First-principles data

a tetragonal CrO2 (110)/cubic PbS (100) stack was studied in r²SCAN+rVV10, where its shortest film–substrate distance equals 2.30 Å and its dipole-induced potential shift at the interface equals 1.41 eV.
cubic PbSe (110) on tetragonal ZrSiO4 (100) was studied in r²SCAN+rVV10 with HSE06 band edges, where its Ev(film) - Ev(substrate) equals 3.80 eV.
Within dielectric-dependent PBE0, amorphous Ga0.5Si0.5O1.07N0.46 on monolayer MoS2 (remark: a learned potential made the glass; this method failed its lab check) is found to have a calculated Eg of the dielectric of 5.294 eV.
Within r2SCAN meta-GGA, the PdSi/Si (001) interface, with segregated As is found to have an interfacial energy of 0.96 J m-2.